| Formula | Symmetry | System | Functional | Remark | Result |
|---|---|---|---|---|---|
| SnGe3O8 | C2 | B substituting for Ge (site 2 of 2), 1 in 6 | HSE | - | computed largest eigenvalue gap in the neighborhood of the Fermi level 2.534 eV; computed highest occupied to lowest unoccupied eigenvalue gap 2.094 eV; net spin magnetisation per cell 1 Bohr magnetons; largest on-site spin moment 0.381 Bohr magnetons |
| Pd$_{12}$Y$_{3}$La | P4/mmm | neutral interstitial palladium, 32-atom host supercell, chemical potentials taken from the elemental phases | DFT-LDA | doubtful: it includes the strain energy of another functional's geometry | energy of formation 0.46 eV |
| Li$_{2}$ZnGeO$_{4}$ (lithium zinc germanate) | Pmn2$_{1}$ | (110) surface plane, d$_{slab}$ = 8.2 Å | vdW-DF2 | - | ionisation energy 6.47 eV |
| ZnNiY$_{2}$(110) surface | P4/mmm | d$_{slab}$ = 7.2 Å | r²SCAN | - | workfunction 3.37 eV |
| ordered Rb$_{0.5}$K$_{0.5}$SnBi | P3m1 | neutral bismuth vacancy (site 1 of 2), 24-atom supercell | r²SCAN+rVV10 | - | largest on-site spin moment 0.141 Bohr magnetons |
| cesium hexachlorocerate(IV) | #164 | (0001)-oriented surface, d$_{slab}$ = 12.0 Å | HSE | - | average nearest-neighbor distance ⟨d$_{NN}$⟩ 2.853 Å; z$_{max}$ − z$_{min}$ of the slab's atomic positions 9.157 Å; minimum atomic pair distance r$_{min}$ 2.595 Å |
| Mg3Co4Si4 | I-43m | Cd substituting for Mg, 1 in 12 | MS-B86bl | doubtful: it includes the strain energy of another functional's geometry | substitutional energy 0.82 eV |
| Al$_{4}$Rh$_{5}$Zr | P4/mmm | - | SevenNet-0 (machine-learned potential) | without LO-TO splitting | top zone-centre optical mode 370 1/cm |
| Pd$_{6}$FeY | P4/mmm | neutral iron vacancy, 32-atom supercell | r²SCAN | - | average outward breathing displacement of the defect's nearest neighbours 0.010 Å; largest displacement magnitude among host-lattice atoms 0.057 Å |
| GaNiZr$_{4}$(100) surface | I422 | d$_{slab}$ = 6.7 Å | r²SCAN+rVV10 | - | workfunction 3.23 eV |
| TlGeVCl6 | P312 | neutral H interstitial, 27-atom cell, from the pure elements | GGA-PBEsol | - | energy of formation 0.89 eV |
| MoTi$_{3}$Ge$_{8}$ | Pm | - | r²SCAN | - | volume per atom 16.5 Å³/atom |
| ordered W$_{0.5}$Mo$_{4.5}$Ge$_{2}$Si | P1 | neutral tungsten-on-molybdenum antisite (site 2 of 8), 32-atom supercell | r²SCAN | - | density of states within about 0.4 eV of the Fermi energy 0.598 states/eV per atom |
| IrNb$_{3}$ | Pm$\bar{3}$n | germanium-on-iridium substitution, on 1 of 8 sublattice sites | GGA-PBEsol | - | substitutional energy 0.35 eV |
| Al$_{3}$PdCa$_{2}$ | P6$_{3}$/mmc | - | GGA-PBEsol | - | bulk modulus B$_{0}$ 73 GPa |
| wolframite-type magnesium molybdate | P2/c | silver-on-molybdenum substitution, 25% Ag doping | MS1 | - | net spin magnetisation per cell 1 Bohr magnetons; largest on-site spin moment 0.396 Bohr magnetons |